| Compound | System | Functional | Remark | Result |
|---|---|---|---|---|
| missing nitrogen atom with 2 added hydrogen atoms near the interface of SiO2 with the polar faces of GaN | distance from interface 1 1.3 Å, within GaN, (0001) Ga-face in contact with SiO2 | HSE | one site in one model; the defect moves or rebonds away from this site; includes a wider rearrangement of the stack; its depth differs with its charge; not checked against measurements | binding energy (positive if bound) relative to 2 free H atoms (charge +1 before and after) 5.43 eV |
| V_O–2H complex near the Si4O5N2/Si(001) interface | distance from interface 1 into the amorphous Si4O5N2: 1.5 Å | HSE | one site in one model; not checked against measurements | binding energy (positive if bound) relative to 2 free H atoms (charge 0 before and after) 4.66 eV; binding energy (positive if bound) relative to 2 free H atoms (Fermi level at the VBM of Si) 4.66 eV; binding energy (positive if bound) relative to 2 free H atoms (Fermi level at mid-gap of Si) 4.66 eV; binding energy (positive if bound) relative to 2 free H atoms (Fermi level at the CBM of Si) 4.66 eV |
| a Ga vacancy with added 2 H near the interface of Al2O3 on As-terminated In0.5Ga0.5As(001) | 5.4 Å into the In0.5Ga0.5As from interface 1, the upper As-terminated (001) face of In0.5Ga0.5As against Al2O3 | r²SCAN | one site in one model; not checked against measurements | binding energy (positive if bound) relative to 2 free H atoms (charge -1 before and after) 5.82 eV |
| missing oxygen atom with 2 added hydrogen atoms near the GaN(0001)/Al2O3 interface | 4.8 Å into amorphous Al2O3 from interface 1 (Ga face, (0001), of GaN) | HISS | one site in one model; not checked against measurements | binding energy (positive if bound) relative to 2 free H atoms (charge 0 before and after) 4.88 eV; binding energy (positive if bound) relative to 2 free H atoms (Fermi level at the CBM of GaN) 4.88 eV |
| missing oxygen atom with 2 added hydrogen atoms near the GaN(0001)/Al2SiO5 interface | 0.8 Å into amorphous Al2SiO5 from interface 1 (Ga face, (0001), of GaN) | HSE | one site in one model; a lower structure may be missing; not checked against measurements | binding energy (positive if bound) relative to 2 free H atoms (charge +2 before and after) 5.92 eV; binding energy (positive if bound) relative to 2 free H atoms (Fermi level at mid-gap of GaN) 5.92 eV |
| O vacancy with 2 added H atoms near the monoclinic HfO2(001)/amorphous SiO2 interface | distance from interface 1 into the amorphous SiO2: 6.2 Å | HISS | one site in one model; includes a wider rearrangement of the stack; its depth differs with its charge; not checked against measurements | binding energy (positive if bound) relative to 2 free H atoms (charge +2 before and after) 1.94 eV |